Simulation summary

Calculations on Pb2CdS3 (space group Immm) (ε_biax = +4.5% in the (001) plane) with r2SCAN yield an E_strain of 31.96 meV/atom and a ⟨σ∥⟩ (tension positive) of 4.418 GPa.
Calculations on delafossite CuAlO2 (space group R-3m) (+1% biaxial strain in the (10-10) plane) with PBEsol yield an E_strain of 2.733 meV/atom and a ⟨σ∥⟩ (tension positive) of 4.641 GPa.
With r2SCAN, we obtain for ZrSnO4 (space group I-4m2) ((001) biaxial strain, ε∥ = +2.4%, ε⊥ = 0) an E_strain of 18.75 meV/atom and a ⟨σ∥⟩ (tension positive) of 8.716 GPa.
Calculations on ordered Mg0.25Hg0.5Zn0.25Te (space group P3m1) (shear strain of +2.25% between the [11-20] and [0001] directions) with PET-OMat-S (machine-learned potential) yield an E_strain of 0.663 meV/atom and a τ_shear of 0.273 GPa.
Calculations on rhombohedral graphite (C) (space group R-3m) (+1.12% shear strain between [1-100] and [11-20]) with LDA yield an E_strain of 1.497 meV/atom and a τ_shear of 4.975 GPa.
With AM05, we obtain for Ag2O3 (space group Fdd2) ([001] axis strained by +3%, remaining dimensions unchanged) an E_strain of 1.696 meV/atom and a longitudinal stress in uniaxial tension (+) or compression (−) of 1.829 GPa.
With PET-MAD-S 1.6 (machine-learned potential), we obtain for Pt5Pd (space group Cmmm) (+3% shear strain between [001] and [100]) an E_strain of 1.501 meV/atom and a τ_shear of 1.214 GPa.
With r2SCAN, we obtain for LiSr2AgO4 (space group P4/mmm) (+3% [001] uniaxial strain) an E_strain of 6.048 meV/atom and a longitudinal stress in uniaxial tension (+) or compression (−) of 4.609 GPa.
Calculations on CuNbO3 (space group C2/m) ((001) biaxial strain, ε∥ = +2.4%, ε⊥ = 0) with PBEsol yield an E_strain of 6.065 meV/atom and a ⟨σ∥⟩ (tension positive) of 3.059 GPa.
Calculations on LN-type ZnSnO3 (+1.5% [1-100] uniaxial strain) with r2SCAN yield an E_strain of 1.860 meV/atom and a longitudinal stress in uniaxial tension (+) or compression (−) of 3.523 GPa.
With WC, we obtain for Pb2CdSn2S5 (space group R-3m) (ε_biax = -0.75% in the (0001) plane) an E_strain of 0.783 meV/atom and a ⟨σ∥⟩ (tension positive) of -0.686 GPa.
Calculations on Tl3VO4 (space group Imm2) (-0.75% uniaxial strain along [100]) with PBEsol yield an E_strain of 0.169 meV/atom and a longitudinal stress in uniaxial tension (+) or compression (−) of -0.400 GPa.